Computed values

compound	symmetry	functional	formation enthalpy [eV per atom]
Ba4Ge3O10	C2/c	r2SCAN	-2.6
Cu2HgSnSeS3	Cm	r2SCAN	-0.4
Mn2AlSi2	C2/m	r2SCAN	-0.2
Pd5AgAu3In	P4/nmm	r2SCAN	-0.3
MgGe3Se6	R3	r2SCAN+rVV10	-0.5
Bi3Al5O12	Ia-3d	r2SCAN	-2.5
In4As3S	I-42m	r2SCAN+rVV10	-0.3
Ac6AsS5	C2/m	r2SCAN	-2.2